monoclinic CaSe3 (Pc), constrained to the BaSe3 lattice / DFT (PBEsol) (remark: without LO-TO splitting) / top optical phonon 239 cm-1
tetragonal TaPd2 (I4/mmm) / DFT (PBEsol) / elastic constant C44 92.95 GPa / Drude plasma energy (mean over directions) 4.222 eV / Drude plasma energy (in the basal plane) 4.260 eV / Drude plasma energy (along c) 4.146 eV / resistivity times mean free path, ρλ (mean over directions) 13.94 10⁻¹⁶ Ω m² / resistivity times mean free path, ρλ (in the basal plane) 13.95 10⁻¹⁶ Ω m²